{"formula": "Ho2RhGe2", "sg": "C2/m", "xc": "r2SCAN", "formation energy from the elements [eV per atom]": -1.04}
{"formula": "Mg3RhSn3", "sg": "No. 194", "xc": "r2SCAN", "formation energy from the elements [eV per atom]": -0.24}
{"formula": "Sc3RhGa12", "sg": "No. 123", "xc": "r2SCAN", "formation energy from the elements [eV per atom]": -0.42}
{"formula": "SrLuCuSeS2", "sg": "Cmcm", "xc": "r2SCAN shifted to the HSE06 gap", "computed absorption edge offset above Eg [eV]": 0.84, "energy at which direct absorption first reaches 10 per micrometre [eV]": 3.99, "589 nm absorption coefficient due to k-conserving transitions [per μm]": 0.00, "theoretical maximum power conversion efficiency of a 0.5 μm thick solar cell from direct absorption [%]": 6.2}